## amorphous Hf2Si2O5N2, reaction Hf-O + H2 → Hf-H + H-O of one molecule with one Hf-O bond, at one 2.21 Å bond picked for a low transition state, with the attacked Hf bonded to 6 O, and the leaving O to 3 Hf at angles of 99° and 137° to the bond
transition-state theory on r2SCAN+rVV10 results
remark: not checked against measurements; a learned potential made the glass; other bonds change too; the attacked bond doesn't fully break; a higher saddle may lie on the way; no tunnelling or back reaction
log10 of the attempt frequency in s⁻¹ at 25 °C, including the zero-point energy factor: 12.4
log10 of the attempt frequency in s⁻¹ at 400 °C, including the zero-point energy factor: 12.2
log10 of the attempt frequency in s⁻¹ at 900 °C, including the zero-point energy factor: 12.0

## amorphous oxide with a metal composition of In:Ga:Zn = 3:2:1, O atom (bonded to 3 In; 3.87 Å from the defect) at interstitial H (charge -1; as H on metal; nearest metals Zn at 1.7 Å, Zn at 1.8 Å, Ga at 3.1 Å, Zn at 3.1 Å and Ga at 3.2 Å)
HSE06 on r2SCAN geometries results
remark: such values missed their lab check; a learned potential made the glass; usually not the lowest form at this charge
¹⁷O quadrupolar coupling constant C_Q: 6.05 MHz

## bare In0.5Ga0.5As(110), etch step CH3Cl(g) → CH3 (on 1 As) + Cl (on 1 In) (CH3Cl breaking its C-Cl bond), 1.46 nm² cell
transition-state theory on HSE06-D3(BJ)//r2SCAN+rVV10 results
remark: not checked against measurements; the alloy is an ordered stand-in
log10 reaction rate (s⁻¹ per free site, from gas, 1 Torr, 25 °C): -0.9
log10 reaction rate (s⁻¹ per free site, from gas, 1 Torr, 250 °C): 0.4
log10 reaction rate (s⁻¹ per free site, from gas, 1 Torr, 600 °C): 1.3
log10 of the forward rate constant (s⁻¹) at 25 °C, starting from the adsorbed reactant: -0.4
log10 of the forward rate constant (s⁻¹) at 250 °C, starting from the adsorbed reactant: 4.9
log10 of the forward rate constant (s⁻¹) at 600 °C, starting from the adsorbed reactant: 7.7

## HCOO(ads) on Ru(101̄5) at a preadsorbed DMBD coverage of 1.2 nm⁻², 1.69 nm² cell, dmbd: 2,3-dimethylbutadiene
r2SCAN+rVV10//rev-vdW-DF2 results
remark: the same calculation in rev-vdW-DF2 missed its lab check on clean surfaces
energy of formation from H₂O(g), CH₄(g) and H₂(g): 0.08 eV

## hexagonal Co (P6₃/mmc), (303̄1) surface plane, unreconstructed stepped surface, (101̄0) terraces with closely spaced top two planes, PBEsol minimum-energy edge termination with 8-fold coordinated Co as its least coordinated atom
r2SCAN+rVV10 on rescaled PBEsol geometries results
remark: not checked against measurements
surface energy per unit area: 2.81 J/m^2
observed: Co (Fm-3m): mean surface energy = 2.282 J/m² (high temperature, near melting point)

## polar orthorhombic HfO₂ (Pca2₁), Zr replacing Hf adjacent to Ta replacing Hf (ZrHf–TaHf), charge -1, spin 1, about C1 symmetry, nucleus: Zr with 7 O at 2.06 to 2.32 Å, part of the defect, 3.34 Å from the atom with the most spin
DD-PBE0 on HSE06 geometries results
remark: hardly checked against measurements for such a metal; the isotropic part is numerically unsure by about 3 MHz; the electron may be partly the host's own; the isotropic part lacks core polarization
a_iso(⁹¹Zr): 6.63 MHz

## ZrC (Fm-3m), Mg migration by the vacancy mechanism, on Zr's site, paired with a vacancy of Zr, rich limits set by the pure elements or spontaneous vacancies, ignoring other compounds
r2SCAN meta-GGA results
remark: this method missed its lab check; a lower path may be missing; diffusion in real samples may be far faster
activation energy of diffusion with equilibrium vacancies, Zr-rich: 10.89 eV
activation energy of diffusion with equilibrium vacancies, C-rich: 9.75 eV

## cassiterite (SnO₂), Cu at an interstitial site (Cuᵢ), charge state +2, 1 unpaired electron
PBEsol (partly with r2SCAN force constants) + T-matrix results
remark: not checked against measurements; the defect's scattering is probably a little low; a charged defect's resonance can depend on the cell's size; leaves out scattering by the defect's spin or reorientation
frequency of the lowest phonon-scattering resonance, sharp or broad, determined from scattering phase shifts: 2.2 THz

## hydroxylated α-cristobalite SiO₂(101) (single silanols, 4.9 OH/nm²), band of the rock of CH3 bonded to C (mixed with the rock of CH2 bonded to C and O; the 3rd highest in wavenumber of 3 such; 3 modes per cell) at the reacting site after the step O-H* + Hf(OEt)4 → O-Hf(OEt)3* + EtOH, cell covering 1.6 square nanometres
rev-vdW-DF2 results
remark: such values missed their lab check in r2SCAN+rVV10; the product may have lower forms
harmonic vibrational frequency (intensity-weighted average): 780 cm^-1

## reaction Si3H8* → SiH3SiH2* + SiH3* on Si-terminated PtSi(011) (axes b < a < c) precovered with 15.8 Si per nm², 1.58 nm² of surface per periodic cell
harmonic transition-state theory on RPBE//rev-vdW-DF2 results
remark: the surface itself rearranges; the layer rearranges into a lower form than its reference; the search may have missed a lower arrangement of the layer
300 °C reverse rate constant per site at unit coverages, log10(k/s⁻¹): -8.8

## Ge, Mn substitutional (MnGe), at the measured lattice, charge -2, spin 5/2, about Td symmetry, nucleus: Ge with 4 Ge at 2.44 to 2.45 Å, 8.0 Å from the atom with the most spin, mean of 12 alike
PBEsol on HSE06 geometries results
atomic spin population (Voronoi partitioning): 0.007 electrons

## antiparallel bilayer of CdI2-type ZnCl2 midway between AbC AcB and AbC BaC stacking, stacking listed bottom to top, anions in uppercase
HSE06-D3(BJ) on r2SCAN+rVV10 geometries results
remark: not checked against measurements; sensitive to the layer spacing, which this method didn't relax
stacking energy with respect to AbC AcB: 9.90 meV per unit cell